Simulation summary

r2SCAN predicts that Sn substituting for Bi in Bi2O2Te (I4/mmm) (1 in 10) has a lattice constant a of 3.970 Å, a lattice constant c of 13.03 Å, a mean distance from the doped site to its 4 nearest neighbours of 2.300 Å and a change in volume per atom of 0.967 %.

PBEsol gives the Ru_Fe defect in L12 Pd₃Fe (Pm3̄m) (1 out of 8) a lattice constant a of 3.833 Å, a mean distance from the doped site to its 12 nearest neighbours of 2.721 Å and a change in volume per atom of 0.544 %.